First-principles data

elementary step SiCl4* → SiCl3* + Cl* on the Si termination of Mo3Si(110) at 5.9 nm⁻² I precoverage, slab cell with a surface area of 1.35 nm² by RPBE//rev-vdW-DF2 (remark: the layer rearranges into a higher form than its reference, and a lower one may exist; DFT didn't follow the whole path; the reactant is unbound in this method, so this means little) -> activation energy from the adsorbed reactant 4.06 eV